First-principles data

We ran r2SCAN + a Boltzmann size-effect model on NiZnSb in F-43m ((111) top surface, current in that plane and perpendicular to [10-1], single crystal with fully diffuse surfaces) (remark: not checked against measurements; its bulk resistivity comes from a calculation that missed its lab check) and found that its resistivity of a 5 nm wide square wire at 295 K is 27.2 uOhm cm, its resistivity of a 10 nm wide square wire at 295 K is 17.3 uOhm cm and its resistivity of a 20 nm wide square wire at 295 K is 12.3 uOhm cm.

We ran transition-state theory on r2SCAN+rVV10 on a Si monomer on Ag(111) (remark: this method missed its lab check on barriers) and found that its k_hop per path along the easiest direction (T = 25 °C) is 1.4e+11 s⁻¹.

When gaseous Ti(SiH3)(OMe)2 (name: dimethoxo(silyl)titanium) is calculated with ωB97M-V//ωB97X-D3(BJ) (remark: not checked against measurements), the adiabatic EA is 0.93 eV.

We ran DFT-r2SCAN on B at the fcc Rh Σ5 (310)[001] symmetric tilt GB (0.91 nm² per solute atom) (remark: only its sign was checked against measurements) and found that its change in ideal work of separation per segregant atom, Rice-Wang thermodynamic model, segregant at its most favourable site on either fracture surface (negative if embrittling) is -0.03 eV and its change in the Griffith work of interfacial separation due to the solute (most stable site on either fracture surface) is -0.01 J/m2.